- K$_4$ZnP$_2$ (space group #166): HSE06 calculated minimum direct energy gap 1.77 eV
- ordered BSe$_{0.5}$S$_{0.5}$ (space group #156): rev-vdW-DF2 calculated minimum direct energy gap 2.78 eV
- ZnAl2Rh2O7 (space group R3m), (11-20) surface: r2SCAN surface energy σ 2.03 J m-2
- crystal of CuI grown at anion share 0.8 and a temperature of 350 °C, with sulfur doping of 10^15.1 per cm³: HSE (33% exact exchange) defect energies in mass action log₁₀(p/cm⁻³) 20.27, log10 of the compensating charge concentration in cm⁻³ 13.75, common logarithm of the solubility per cubic centimeter 16.93, dopant supersaturation -0.226 eV
- diruthenium phosphide (210) (space group #62): PET-MAD energy of the CO dissociation transition state, optimised and evaluated with a machine-learned interatomic potential 0.69 eV, non-dissociative CO adsorption energy for structures optimised and evaluated with a machine-learning interatomic potential -2.26 eV, MLIP energy of adjacent coadsorbed CO fragments (MLIP-relaxed structures) -0.41 eV
- TlCaI3 (space group Pnma): r2SCAN, of the electrons alone, at long wavelengths index of refraction 2.126, birefringence 0.021
- B33 ZrNi (space group Cmcm): r2SCAN net spin moment 0.00 Bohr magnetons per atom
- InP: the InP(110) surface with 2 O and 2 H added, and 3 In removed, structure eac95d: PBEsol energy change from the start 0.02 eV